Within r2SCAN, ZnScO (space group R-3) is found to have a formation enthalpy of -2.21 eV per atom. Within r2SCAN+U, BaNi4O8 (space group R-3m) is found to have a formation enthalpy of -1.25 eV per atom. Within r2SCAN, CaScGaH2 (space group I4mm) is found to have a formation enthalpy of -0.63 eV per atom. BiCo2GaO5 (space group P1) was studied in r2SCAN+U+rVV10, where its formation enthalpy equals -1.46 eV per atom. Nb2MoO7 (space group I4mm) was studied in r2SCAN+rVV10, where its formation enthalpy equals -2.52 eV per atom. Within r2SCAN, Mn3Si (space group Pm-3m) is found to have a formation enthalpy of -0.23 eV per atom. In the lab, Mn3Si (cubic, Fm-3m) shows a formation enthalpy of -110.5 kJ/mol (298 K). TiRu3O6 (space group P-1) was studied in r2SCAN+U, where its formation enthalpy equals -1.68 eV per atom. CaSiO2 (space group P-1) was studied in r2SCAN, where its formation enthalpy equals -2.82 eV per atom. Pd3Ge2O5 (space group Cm) was studied in r2SCAN, where its formation enthalpy equals -1.15 eV per atom. Y2ScFe6Os3B6 (space group C222) was studied in r2SCAN, where its formation enthalpy equals -0.36 eV per atom. Na3V2Mn2H12 (space group P-4) was studied in r2SCAN+rVV10, where its formation enthalpy equals -0.12 eV per atom. CuHgPCl (space group P2/m) was studied in r2SCAN+rVV10, where its formation enthalpy equals -0.39 eV per atom. Within r2SCAN+U, ordered Zr0.5Ti0.5O2 (space group P-1) is found to have a formation enthalpy of -3.53 eV per atom. In the lab, ZrTiO4 (Pbcn) shows a formation enthalpy of -2024.1 kJ/mol (298 K). Within r2SCAN+rVV10, LaIrS3 (space group Pnma) is found to have a formation enthalpy of -1.52 eV per atom. Within r2SCAN+rVV10, CHA-type SiO2 is found to have a formation enthalpy of -3.00 eV per atom. Experiment gives SiO2 (alpha, P3121) a formation enthalpy of -910.94 kJ/mol (298 K). Within r2SCAN, KBa3Ir2NbO12 (space group R3m) is found to have a formation enthalpy of -2.14 eV per atom. Within r2SCAN, BaGa2MoS6 (space group P1) is found to have a formation enthalpy of -1.21 eV per atom. Within r2SCANh, SrSm2O4 (space group Pnma) is found to have a formation enthalpy of -3.52 eV per atom. Within r2SCAN, Y8MnFe4Sc3O24 (space group Cc) is found to have a formation enthalpy of -3.21 eV per atom. LaAuSb2 (space group P4/nmm) was studied in r2SCAN+rVV10, where its formation enthalpy equals -0.87 eV per atom. Within PBEsol, LiV3Mo6N12 (space group P21/c) is found to have a formation enthalpy of -0.82 eV per atom. SrGaO (space group C2/m) was studied in r2SCAN, where its formation enthalpy equals -1.89 eV per atom. Within r2SCAN+U, BaPbCr2O5 (space group P21/m) is found to have a formation enthalpy of -2.19 eV per atom. LaCr3As3 (space group P21/m) was studied in r2SCAN+rVV10, where its formation enthalpy equals -0.68 eV per atom.